[WC] GeSiO4 (Cmmm), (100) surface, 6.1 Å film: conduction band minimum below the vacuum level = 4.92 eV
[DFT (r2SCAN)] Ge2N4Sn (No. 11): CBM effective mass = 0.20 m₀
[DFT (r2SCAN)] Pt3Sn2Zn3 (No. 25), Al incorporated on the Zn sublattice (Al(Zn)) (site 1 of 2), 8.33% Al: lattice constant a = 4.817 Å, lattice parameter b = 6.032 Å, c lattice constant = 4.613 Å, average distance from the impurity site to the 12 nearest atoms = 2.895 Å, relative change in volume per atom = 0.424 %
[PET-OMAD-S (machine-learned potential)] ordered AlAs0.8Sb0.2 (No. 160) (remark: without LO-TO splitting): top zone-centre optical mode = 370 cm⁻¹
[DFT-PBEsol] CsI6PtRb (No. 216), Ba incorporated on the Rb sublattice (Ba(Rb)), 1 in 4 (remark: doubtful): energy of substitution = -2.18 eV
[DFT (r2SCAN)] NbO2 (No. 12), (100) facet, 6.1 Å film: ⟨dNN⟩ = 1.908 Å, slab thickness between the outermost nuclei = 5.831 Å, separation of the closest pair of atoms = 1.787 Å
[SevenNet-0 (machine-learned potential)] Co2Si2Zr (No. 139): average volume per atom = 13.6 Å^3/atom
[rSCAN] rocksalt AgCl, (110) facet, 9.6 Å film (remark: doubtful: it includes the strain energy of another functional's geometry): surface energy per unit area = 0.40 J/m^2
[PBE+D3(BJ)] ordered In0.5Ga0.5Se (No. 160), two-dimensional crystal, 2 layers (remark: doubtful): ionization energy = 5.73 eV
[HSE06@PBE] HfZrO4 (I41/a), neutral Hf interstitial, 24-atom cell: calculated max. energy gap near EF = 3.579 eV, calculated HOMO-LUMO gap = 1.134 eV
[DFT (LDA)] L10 CoNi, (110) facet, 8.6 Å film: density of states within about 0.2 eV of the Fermi energy = 1.395 states/eV per atom, spin polarisation in the vicinity of the Fermi level = -74.71 %, maximum local spin moment = 1.831 Bohr magnetons
[SevenNet-0 (machine-learned potential)] Y2TaNbO8 (C2), neutral Nb-on-Y antisite (site 1 of 2), 24-atom cell, from the pure elements: E_form = 5.36 eV
[DFT-PBEsol] SrPdCdGa2 (P4/nmm): average volume per atom = 21.2 Å^3/atom
[PBE+D3(BJ)] S4Se2Sn3 (No. 8), two-dimensional crystal, 1 layer: ⟨dNN⟩ = 2.614 Å, vertical height h between the lowest and highest atoms = 3.134 Å, lattice constant a = 3.719 Å, lattice parameter b = 19.30 Å
[DFT (r2SCAN)] CTaW (No. 156): density of states within about 0.4 eV of the Fermi energy = 0.335 states/eV per atom
[DFT (LDA)] ordered FeS0.5Te0.25Se0.25, two-dimensional crystal (remark: doubtful: the cell and its end members may not have kept one structure): E_mix (reference: Fe2SSe and Fe2STe sheets of the same type) = -2.707 meV atom⁻¹